DFT results

Calculations on Ni₇GaAs₂ (I4/mmm, No. 139) with r2SCAN meta-GGA yield a shear modulus of 69 GPa and a Young's modulus of 184 GPa.
Calculations on Ti₂NbSi (P4₂/n, No. 86) with r2SCAN meta-GGA yield a shear modulus of 86 GPa and a Young's modulus of 219 GPa.
With r2SCAN+U, we obtain for rhombohedral LaCuO₃ a shear modulus of 71 GPa and a Young's modulus of 187 GPa.
With r2SCAN+U, we obtain for ZnMnO3 (R-3) a shear modulus of 63 GPa and a Young's modulus of 171 GPa.
With r2SCAN meta-GGA, we obtain for Mn₃Co₄Al (I4/mmm, No. 139) a shear modulus of 126 GPa and a Young's modulus of 313 GPa.
Calculations on Li₂Cu₅Si₄O₁₄ (P1̄, No. 2) with r2SCAN+U+rVV10 yield a shear modulus of 54 GPa and a Young's modulus of 136 GPa.
With r2SCAN meta-GGA, we obtain for ScMo2O6 (P42/mnm) (no spin) a shear modulus of 88.8 GPa and a Young's modulus of 237 GPa.
Calculations on Sr₃(AsO₄)₂ (tristrontium diarsenate) (R3̄m, No. 166) with r2SCAN meta-GGA yield a shear modulus of 44 GPa and a Young's modulus of 115 GPa.
With r2SCAN+rVV10, we obtain for Li3Sc5Se8 (R-3m) a shear modulus of 44.9 GPa and a Young's modulus of 109 GPa.
Calculations on Ba3Bi2O8 (R-3m) with r2SCAN+rVV10 yield a shear modulus of 24 GPa and a Young's modulus of 64 GPa.
With r2SCAN meta-GGA, we obtain for Mn₂Fe₃Ge (P2/c, No. 13) a shear modulus of 72 GPa and a Young's modulus of 181 GPa.
With r2SCAN meta-GGA, we obtain for Ag₂HgSiSe₂S₂ (C2, No. 5) a shear modulus of 14 GPa and a Young's modulus of 39 GPa.
With r2SCAN meta-GGA, we obtain for Mo2CoB2 (Immm) a shear modulus of 211 GPa and a Young's modulus of 521 GPa.
With r2SCAN meta-GGA, we obtain for K₂Se₃ (dipotassium triselenide) (Cmc2₁, No. 36) a shear modulus of 10 GPa and a Young's modulus of 26 GPa.
Calculations on NaYS₂ (sodium yttrium sulfide) (R3̄m, No. 166) with r2SCAN meta-GGA yield a shear modulus of 33 GPa and a Young's modulus of 82 GPa.
With r2SCAN meta-GGA, we obtain for Pr₃Rh₂Sn₂ (Pbcm, No. 57) a shear modulus of 29 GPa and a Young's modulus of 77 GPa.
Calculations on GeV₄Se₄S₄ (F4̄3m, No. 216) with r2SCAN meta-GGA yield a shear modulus of 38 GPa and a Young's modulus of 92 GPa.
Calculations on Pd₂AgBi (Fm3̄m, No. 225) with r2SCAN+rVV10 yield a shear modulus of 26 GPa and a Young's modulus of 73 GPa.
Calculations on Sr(N3)2 (Fddd) with r2SCAN meta-GGA yield a shear modulus of 19 GPa and a Young's modulus of 50 GPa.
Calculations on Li₂SnCl₆ (P3̄1m, No. 162) with r2SCAN+rVV10 yield a shear modulus of 20 GPa and a Young's modulus of 49 GPa.
With r2SCAN+U, we obtain for perovskite SmVO₃ a shear modulus of 86 GPa and a Young's modulus of 226 GPa.
Calculations on MgCo₃O₆ (C2/m, No. 12) with r2SCAN meta-GGA yield a shear modulus of 85 GPa and a Young's modulus of 214 GPa.
With DFT-LDA, we obtain for CrB-type BaPb a shear modulus of 14 GPa and a Young's modulus of 37 GPa.
With r2SCAN meta-GGA, we obtain for thortveitite-type magnesium diarsenate (C2/m, No. 12) a shear modulus of 56 GPa and a Young's modulus of 146 GPa.
Calculations on quartz-type boron orthophosphate (P3₁21, No. 152) with r2SCAN+rVV10 yield a shear modulus of 90 GPa and a Young's modulus of 208 GPa.
With r2SCAN meta-GGA, we obtain for Na₂Sb₄O₇ (C2/c, No. 15) a shear modulus of 14 GPa and a Young's modulus of 35 GPa.
With r2SCAN meta-GGA, we obtain for ScIn₃Se₆ (R3, No. 146) a shear modulus of 22 GPa and a Young's modulus of 60 GPa.
With r2SCAN meta-GGA, we obtain for ScNiH₃ (Cmcm, No. 63) a shear modulus of 71 GPa and a Young's modulus of 179 GPa.
Calculations on Sr₂O(CN₂) (R3̄m, No. 166) with r2SCAN meta-GGA yield a shear modulus of 18 GPa and a Young's modulus of 49 GPa.
With r2SCAN+rVV10, we obtain for TbCrSe₃ (Pnma, No. 62) a shear modulus of 49 GPa and a Young's modulus of 123 GPa.
With r2SCAN meta-GGA, we obtain for švenekite (monocalcium arsenate) a shear modulus of 25 GPa and a Young's modulus of 64 GPa.
With r2SCAN meta-GGA, we obtain for TiFeCoGe (F4̄3m, No. 216) a shear modulus of 108 GPa and a Young's modulus of 270 GPa.